Si5CSn4 in R3m, +1% biaxial strain in the (11-20) plane by r2SCAN => lattice constant c 50.36 angstrom, calculated density 4.372 g/cm3, mean distance to the closest neighbouring atom 2.416 angstrom, d$_{min}$(Sn–first shell) 2.221 angstrom, longest center-to-vertex distance in the Sn coordination polyhedron 2.629 angstrom, strain along the (11$\bar{2}$0) plane normal -0.570 %
MoSnS$_2$Se$_2$ in No. 6, external pressure of 4 GPa by HSE06 => calculated bandgap energy 0.00 eV
ordered HfSe$_{1.25}$S$_{0.75}$ in No. 6 by vdW-DF2 => Voigt–Reuss–Hill shear modulus 15.65 GPa, Hill-averaged Young's modulus 39.86 GPa, Voigt-Reuss-Hill Poisson ratio ν$_{VRH}$ 0.274
Na2ScSbS4 in P2/m by PBEsol => mean atomic volume 21.0 Å3/atom